Relaxed structures from a DFT study of cyclo[CH2CH2CH2CHCHCH] adsorbed on Al/Ru-terminated RuAl(110)

They can include metastable forms and reference structures, such as a clean host or a free molecule. Learned potentials proposed many of the starting structures, and made any amorphous part.

A slab (Al32C6H9Ru32), relaxed in rev-vdW-DF2 with the first 32 atoms held:
79
Lattice="10.3674 0 0 -3.4558 9.7744 0 0 0 25" pbc="T T F"
Ru 0.864 1.222 6
Al 3.456 1.222 6
Ru 6.048 1.222 6
Al 8.639 1.222 6
Al 0 3.665 6
Ru 2.592 3.665 6
Al 5.184 3.665 6
Ru 7.776 3.665 6
Ru -0.864 6.109 6
Al 1.728 6.109 6
Ru 4.32 6.109 6
Al 6.912 6.109 6
Al -1.728 8.553 6
Ru 0.864 8.553 6
Al 3.456 8.553 6
Ru 6.048 8.553 6
Al 0 0 8.116
Ru 2.592 0 8.116
Al 5.184 0 8.116
Ru 7.776 0 8.116
Ru -0.864 2.444 8.116
Al 1.728 2.444 8.116
Ru 4.32 2.444 8.116
Al 6.912 2.444 8.116
Al -1.728 4.887 8.116
Ru 0.864 4.887 8.116
Al 3.456 4.887 8.116
Ru 6.048 4.887 8.116
Ru -2.592 7.331 8.116
Al 0 7.331 8.116
Ru 2.592 7.331 8.116
Al 5.184 7.331 8.116
Ru 0.873 1.216 10.204
Ru 6.05 1.22 10.209
Al 8.648 1.232 10.218
Al 5.171 3.636 10.248
Al -0.01 3.663 10.207
Ru 2.592 3.667 10.204
Ru 7.768 3.679 10.196
Ru -0.866 6.111 10.208
Al 1.73 6.119 10.209
Ru 4.329 6.099 10.201
Al 6.91 6.116 10.235
Al 3.455 8.54 10.214
Al -1.731 8.559 10.236
Ru 0.849 8.554 10.194
Ru 6.041 8.559 10.22
Al 3.464 1.23 10.251
Al 1.767 9.739 12.24
Al 6.941 2.44 12.284
Ru -0.855 2.465 12.305
Al 1.722 2.488 12.271
Ru 0.829 4.919 12.284
Al 3.43 4.864 12.3
Ru 6.019 4.862 12.307
Al 8.603 4.903 12.34
Ru 2.596 7.307 12.303
Ru 7.768 7.347 12.312
Al -0.014 7.368 12.331
Ru 4.354 9.757 12.304
Al 0.041 0.026 12.355
Ru 2.629 0.052 12.39
Al 5.187 7.304 12.351
Ru 4.378 2.396 12.644
H 2.741 0.317 14.313
C 3.744 0.896 14.299
H 6.7 0.721 14.411
C 3.559 2.308 14.599
H 2.567 2.733 14.793
C 4.776 3.042 14.77
H 1.482 8.911 14.841
H 4.669 4.115 14.971
C 4.762 0.169 15.192
C 6.093 0.906 15.332
H 6.876 2.932 15.319
C 5.928 2.411 15.537
H 4.285 0.08 16.189
H 6.682 0.468 16.154
H 5.718 2.6 16.609

A slab (Al32C6H9Ru32), relaxed in rev-vdW-DF2 with the first 32 atoms held:
79
Lattice="10.3674 0 0 -3.4558 9.7744 0 0 0 25" pbc="T T F"
Ru 0.864 1.222 6
Al 3.456 1.222 6
Ru 6.048 1.222 6
Al 8.639 1.222 6
Al 0 3.665 6
Ru 2.592 3.665 6
Al 5.184 3.665 6
Ru 7.776 3.665 6
Ru -0.864 6.109 6
Al 1.728 6.109 6
Ru 4.32 6.109 6
Al 6.912 6.109 6
Al -1.728 8.553 6
Ru 0.864 8.553 6
Al 3.456 8.553 6
Ru 6.048 8.553 6
Al 0 0 8.116
Ru 2.592 0 8.116
Al 5.184 0 8.116
Ru 7.776 0 8.116
Ru -0.864 2.444 8.116
Al 1.728 2.444 8.116
Ru 4.32 2.444 8.116
Al 6.912 2.444 8.116
Al -1.728 4.887 8.116
Ru 0.864 4.887 8.116
Al 3.456 4.887 8.116
Ru 6.048 4.887 8.116
Ru -2.592 7.331 8.116
Al 0 7.331 8.116
Ru 2.592 7.331 8.116
Al 5.184 7.331 8.116
Ru 0.856 1.235 10.196
Al 3.446 1.219 10.207
Ru 6.048 1.223 10.204
Al 8.627 1.192 10.248
Al -0.002 3.673 10.235
Ru 2.59 3.668 10.208
Al 5.186 3.675 10.209
Ru 7.785 3.655 10.201
Ru -0.871 6.115 10.22
Al 1.725 6.115 10.236
Ru 4.305 6.11 10.194
Al 6.911 6.096 10.214
Ru 0.873 8.547 10.204
Al -1.719 8.563 10.218
Ru 6.05 8.551 10.208
Al 3.464 8.56 10.251
Al 5.223 7.296 12.24
Ru 2.601 0.021 12.304
Al 5.178 0.045 12.271
Al 6.885 2.421 12.299
Ru 9.475 2.418 12.307
Al 1.691 2.459 12.34
Ru 4.285 2.475 12.284
Ru 0.857 4.904 12.312
Al 3.442 4.924 12.331
Ru 6.052 4.864 12.303
Ru -2.557 7.314 12.304
Al -3.426 9.771 12.283
Al 8.643 4.861 12.351
Al 0.042 7.357 12.355
Ru 2.629 7.383 12.39
Ru 4.378 9.728 12.643
H 2.751 7.644 14.314
C 3.751 8.226 14.297
H 6.708 8.064 14.408
C 3.56 9.639 14.598
H 6.022 0.285 14.793
C 8.23 0.604 14.767
H 4.953 6.473 14.84
H 8.118 1.676 14.968
C 4.773 7.505 15.191
H -0.037 0.502 15.315
C 6.1 8.248 15.33
C 5.93 9.752 15.533
H 4.298 7.414 16.188
H 6.692 7.813 16.151
H 9.175 0.167 16.606

A slab (Al32C6H9Ru32), relaxed in rev-vdW-DF2 with the first 32 atoms held:
79
Lattice="10.3674 0 0 -3.4558 9.7744 0 0 0 25" pbc="T T F"
Ru 0.864 1.222 6
Al 3.456 1.222 6
Ru 6.048 1.222 6
Al 8.639 1.222 6
Al 0 3.665 6
Ru 2.592 3.665 6
Al 5.184 3.665 6
Ru 7.776 3.665 6
Ru -0.864 6.109 6
Al 1.728 6.109 6
Ru 4.32 6.109 6
Al 6.912 6.109 6
Al -1.728 8.553 6
Ru 0.864 8.553 6
Al 3.456 8.553 6
Ru 6.048 8.553 6
Al 0 0 8.116
Ru 2.592 0 8.116
Al 5.184 0 8.116
Ru 7.776 0 8.116
Ru -0.864 2.444 8.116
Al 1.728 2.444 8.116
Ru 4.32 2.444 8.116
Al 6.912 2.444 8.116
Al -1.728 4.887 8.116
Ru 0.864 4.887 8.116
Al 3.456 4.887 8.116
Ru 6.048 4.887 8.116
Ru -2.592 7.331 8.116
Al 0 7.331 8.116
Ru 2.592 7.331 8.116
Al 5.184 7.331 8.116
Ru 0.845 1.234 10.209
Al 3.436 1.193 10.212
Ru 6.021 1.236 10.203
Al 8.622 1.2 10.208
Ru 2.615 3.646 10.203
Al 0.019 3.69 10.211
Al 5.206 3.695 10.24
Ru 7.788 3.655 10.234
Ru -0.881 6.133 10.191
Al 1.715 6.085 10.208
Ru 4.309 6.116 10.234
Ru 0.882 8.538 10.209
Ru 6.076 8.543 10.192
Al -1.712 8.575 10.22
Al 3.473 8.578 10.211
Al 6.881 6.063 10.264
Al 5.189 0.009 12.336
Ru 7.779 0.016 12.322
Ru -0.835 2.418 12.275
Ru 4.302 2.42 12.284
Al 1.735 2.451 12.336
Al 6.902 2.459 12.308
Al -1.697 4.902 12.269
Ru 0.881 4.896 12.322
Al 3.477 4.884 12.309
Ru -2.58 7.346 12.288
Al -0.013 7.327 12.34
Ru 2.56 7.349 12.276
Al 5.189 7.36 12.273
Ru -0.868 9.768 12.326
Al 6.913 9.759 12.341
Ru 6.043 4.873 12.631
H 4.369 2.535 14.275
C 6.938 4.028 14.592
C 4.981 5.446 14.603
H 8.032 3.945 14.67
C 6.412 5.362 14.654
H 4.56 6.459 14.689
H 7.047 6.239 14.825
H 6.582 1.928 15.068
H 3.099 4.445 15.072
C 4.702 2.994 15.26
C 6.219 2.928 15.361
C 4.163 4.413 15.366
H 4.231 2.339 16.01
H 6.508 3.055 16.425
H 4.191 4.723 16.432

A slab (Al32C6H9Ru32), relaxed in rev-vdW-DF2 with the first 32 atoms held:
79
Lattice="10.3674 0 0 -3.4558 9.7744 0 0 0 25" pbc="T T F"
Ru 0.864 1.222 6
Al 3.456 1.222 6
Ru 6.048 1.222 6
Al 8.639 1.222 6
Al 0 3.665 6
Ru 2.592 3.665 6
Al 5.184 3.665 6
Ru 7.776 3.665 6
Ru -0.864 6.109 6
Al 1.728 6.109 6
Ru 4.32 6.109 6
Al 6.912 6.109 6
Al -1.728 8.553 6
Ru 0.864 8.553 6
Al 3.456 8.553 6
Ru 6.048 8.553 6
Al 0 0 8.116
Ru 2.592 0 8.116
Al 5.184 0 8.116
Ru 7.776 0 8.116
Ru -0.864 2.444 8.116
Al 1.728 2.444 8.116
Ru 4.32 2.444 8.116
Al 6.912 2.444 8.116
Al -1.728 4.887 8.116
Ru 0.864 4.887 8.116
Al 3.456 4.887 8.116
Ru 6.048 4.887 8.116
Ru -2.592 7.331 8.116
Al 0 7.331 8.116
Ru 2.592 7.331 8.116
Al 5.184 7.331 8.116
Ru 0.851 1.228 10.215
Al 3.447 1.219 10.204
Ru 6.048 1.231 10.204
Al 8.618 1.199 10.211
Al 0.005 3.674 10.212
Ru 2.584 3.662 10.198
Al 5.185 3.673 10.217
Ru 7.786 3.657 10.205
Ru -0.859 6.109 10.203
Al 1.737 6.129 10.244
Ru 4.309 6.119 10.211
Al 6.913 6.1 10.196
Ru 0.878 8.541 10.225
Al -1.724 8.557 10.216
Ru 6.049 8.554 10.206
Al 3.461 8.563 10.302
Ru 2.579 0.021 12.303
Al 5.181 0.02 12.252
Ru 4.293 2.443 12.297
Ru 9.505 2.411 12.271
Al 1.71 2.452 12.348
Al 6.891 2.457 12.316
Al -1.688 4.846 12.336
Ru 0.879 4.881 12.302
Al 3.488 4.875 12.291
Ru 6.081 4.905 12.299
Al -0.018 7.328 12.325
Ru 7.784 7.278 12.286
Al 5.168 7.35 12.256
Al 6.924 9.726 12.353
Ru 7.829 0.04 12.503
Ru 2.568 7.346 12.565
H 2.965 6.424 14.063
C 2.411 8.619 14.406
H 5.774 7.438 14.516
C 3.406 9.702 14.505
H 1.389 8.942 14.649
C 4.79 9.421 14.691
H 6.474 0.908 14.796
C 2.764 7.276 14.924
H 8.841 0.483 15.065
C 5.206 8.059 15.243
H 1.913 6.799 15.431
C 4.028 7.249 15.794
H 4.34 6.208 15.978
H 5.931 8.223 16.059
H 3.727 7.673 16.769

A slab (Al32C6H9Ru32), relaxed in rev-vdW-DF2 with the first 32 atoms held:
79
Lattice="10.3674 0 0 -3.4558 9.7744 0 0 0 25" pbc="T T F"
Ru 0.864 1.222 6
Al 3.456 1.222 6
Ru 6.048 1.222 6
Al 8.639 1.222 6
Al 0 3.665 6
Ru 2.592 3.665 6
Al 5.184 3.665 6
Ru 7.776 3.665 6
Ru -0.864 6.109 6
Al 1.728 6.109 6
Ru 4.32 6.109 6
Al 6.912 6.109 6
Al -1.728 8.553 6
Ru 0.864 8.553 6
Al 3.456 8.553 6
Ru 6.048 8.553 6
Al 0 0 8.116
Ru 2.592 0 8.116
Al 5.184 0 8.116
Ru 7.776 0 8.116
Ru -0.864 2.444 8.116
Al 1.728 2.444 8.116
Ru 4.32 2.444 8.116
Al 6.912 2.444 8.116
Al -1.728 4.887 8.116
Ru 0.864 4.887 8.116
Al 3.456 4.887 8.116
Ru 6.048 4.887 8.116
Ru -2.592 7.331 8.116
Al 0 7.331 8.116
Ru 2.592 7.331 8.116
Al 5.184 7.331 8.116
Ru 0.868 1.225 10.206
Al 3.44 1.201 10.228
Ru 6.039 1.228 10.213
Al 8.634 1.221 10.204
Al 0.001 3.667 10.213
Ru 2.6 3.66 10.201
Al 5.185 3.671 10.213
Ru 7.765 3.663 10.194
Ru -0.872 6.115 10.213
Al 1.732 6.107 10.202
Ru 4.325 6.109 10.206
Al 6.917 6.129 10.237
Ru 6.055 8.542 10.224
Ru 0.857 8.558 10.202
Al 3.454 8.556 10.216
Al -1.731 8.549 10.299
Al 0.005 0.022 12.252
Ru 7.772 0.021 12.302
Al 1.727 2.445 12.305
Ru 4.334 2.433 12.281
Ru 9.485 2.445 12.296
Al 6.904 2.456 12.344
Al -1.704 4.868 12.276
Ru 0.893 4.89 12.296
Al 3.484 4.862 12.338
Ru 6.059 4.887 12.3
Al -0.002 7.345 12.257
Ru 2.593 7.3 12.294
Al 5.158 7.331 12.331
Al 1.743 9.744 12.352
Ru 2.651 0.006 12.503
Ru 7.732 7.341 12.567
H -2.227 6.35 14.007
C -2.702 8.516 14.469
C -1.893 9.744 14.459
H -0.063 6.562 14.586
H 1.012 0.894 14.665
C -0.49 9.705 14.704
H 6.631 8.669 14.797
C -2.112 7.227 14.884
H 3.411 0.884 15.006
C -0.634 7.178 15.313
H 1.148 8.403 15.292
C 0.071 8.534 15.491
H 7.589 6.711 15.592
H -0.565 6.614 16.257
H -0.007 8.834 16.555
